Computed values

1. hexagonal Gd2 Ge1 Ni2 Si1 (space group P6̄m2): HSE magnetic moment 2.56 μ_B/atom
2. rhombohedral Mg2 Pb3 S3 Se2 (space group R3̄m): DFT-LDA average electron effective mass 0.27 m_0
3. tetragonal C5 Cu1 Fe1 N6 O1 (space group I4mm), -2.4% biaxial strain in the (001) plane: r2SCAN+rVV10 magnetic moment 0.07 μ_B/atom
4. trigonal As1 Bi1 Ca1 O6 (space group P312): r²SCAN mass density 5.915 g/cm³, ⟨d_NN⟩ 1.939 Å, unit-cell edge length a 5.204 Å, unit cell dimension c 5.027 Å, mean Bi–neighbor distance (6 nearest neighbors) 2.097 Å, mean As–neighbor distance (6 nearest neighbors) 1.851 Å
5. tetragonal As1 In1 S4 (space group I4̄): optB88-vdW theoretical lowest direct bandgap 2.192 eV
6. cubic Ba2 O6 Pb1 Zr1 (space group Fm3̄m), -0.5% uniaxial strain along [111]: r²SCAN theoretical lowest direct bandgap 2.858 eV
7. cubic As1 Ru1 V1 (space group F4̄3m): MS2 cell volume per atom 15.8 Å³ per atom
8. monoclinic Ga4 O7 Sr1 (space group C2/c), +1.6% uniaxial strain along [001], other dimensions held: r²SCAN strain energy 2.057 meV per atom, uniaxial tensile stress (negative in compression) 2.888 GPa
9. tetragonal Al2 Cu1 Hf2 Ni3 (space group P4̄m2): PET-OMat-S (machine-learned potential) lowest optical phonon frequency at Γ (imaginary shown as negative) 50.27 cm⁻¹
10. orthorhombic Al1 As1 In1 P1 (space group Pmm2), -3.6% biaxial strain in the (010) plane: DFT-LDA cell volume per atom 22.3 Å³ per atom
11. orthorhombic Hf2 In3 Zr1 (space group Cmmm): HISS D(E) averaged from about 0.2 eV below to about 0.2 eV above E_F 0.452 states/eV per atom
12. tetragonal K2 Ni1 O2 S2 Sr2 (space group I4/mmm): GGA-PBEsol (remark: without LO-TO splitting) highest phonon wavenumber at q = 0 (without LO–TO splitting) 401 cm⁻¹
13. C40 CrSi2 (space group P6222), +1.5% uniaxial strain along [11-20]: WC theoretical lowest direct bandgap 0.507 eV [experiment: unstrained CrSi2 (P6222): smallest direct gap 0.67 eV (optical absorption)]
14. trigonal As1 La1 Zn1 (space group P3m1): HISS+SOC theoretical band gap E_g 0.00 eV
15. BaSrCa2O2Te2 (space group P3m1), +2.4% biaxial strain in the (0001) plane: r2SCAN+D4 cell volume per atom 30.0 Å³ per atom
16. Ca3Pb6BiSb2 (space group C2/m): r²SCAN θ_D from the mean sound velocity 135.2 K
17. AgAu2TeSe3Br (space group Cm): r²SCAN mass density 7.006 g/cm³, ⟨d_NN⟩ 2.533 Å, unit-cell edge length a 9.571 Å, unit-cell edge length b 8.295 Å, unit cell dimension c 5.697 Å, conventional unit-cell parameter β 97.39 degrees
18. orthorhombic Hg1 S4 Zn3 (space group Amm2): HISS+SOC cell volume per atom 20.9 Å³ per atom
19. tetragonal Br5 Ni1 Rb2 (space group I4mm): SevenNet-l3i5 (machine-learned potential) Voigt–Reuss–Hill shear modulus 3.70 GPa, Young's modulus (Voigt–Reuss–Hill average) 10.00 GPa, second-order elastic constant C11 16.63 GPa, second-order elastic constant C12 8.00 GPa, second-order elastic constant C13 9.46 GPa, second-order elastic constant C33 15.31 GPa
20. K2ScH5 (space group P4/mmm): r²SCAN harmonic average of the effective mass of holes over crystal directions 2.621 m_0
21. cubic Ag4 Cl1 I3 (space group Pm3̄m): GGA-PBEsol (remark: doubtful: the cell and its end members may not have kept one structure) energy of mixing ΔE_mix (reference states: AgCl and AgI, both in space group Fm3̄m) 16.49 meV per atom
22. AgIn5 (space group P4/mmm): MACE-MPA-0 (machine-learned potential) ΔH_f 0.00 eV per atom
23. rhombohedral C1 Sn3 (space group R3̄m): GGA-PBEsol (remark: doubtful) average Fermi velocity 9.767 10⁵ m/s
24. cubic Hf1 Mg4 O8 Sn1 (space group F4̄3m): GGA-PBEsol lowest optical phonon frequency at Γ (imaginary shown as negative) 131.3 cm⁻¹, orientationally averaged electronic relative permittivity ε_r,∞ 3.759, average lattice thermal conductivity at 300 K 17.02 W m⁻¹ K⁻¹, mean κ_lat of the monoisotopic crystal at T = 300 K 17.38 W m⁻¹ K⁻¹, static refractive index n(0) averaged over directions 1.939, optical anisotropy Δn (n_e − n_o) 0.000
25. trigonal Ba1 O6 Pb1 S1 (space group P312), on the lattice of RaPbSO6: HSE lowest optical phonon frequency at Γ (imaginary shown as negative) 80.58 cm⁻¹
26. RbK3Na2Sb2 (space group P3m1): MACE-MPA-0 (machine-learned potential) cell volume per atom 39.4 Å³ per atom
27. cubic F6 Sr1 Te1 (space group Fm3̄m): WC theoretical band gap E_g 4.45 eV
28. SnPdTe3S (space group Cm): DFT-LDA (remark: doubtful: it includes the strain energy of another functional's geometry) ΔH_f -0.15 eV per atom
29. monoclinic Br1 I1 In2 Te2 (space group Cm): DD-r2SCANH theoretical band gap E_g 2.59 eV
30. SrSnF6 (space group R-3): HSE cell volume per atom 21.1 Å³ per atom
31. monoclinic Br2 I1 O1 Ta1 (space group C2/m): SevenNet-l3i5+D3(BJ) (machine-learned potential) Voigt–Reuss–Hill shear modulus 10.74 GPa, Young's modulus (Voigt–Reuss–Hill average) 27.86 GPa, maximum zone-centre vibrational frequency of the computational cell 404.7 cm⁻¹, Poisson's ratio ν_H in the Hill approximation 0.298
32. tetragonal Ca1 Cs1 P1 (space group P4/nmm): DFT-LDA cell volume per atom 32.0 Å³ per atom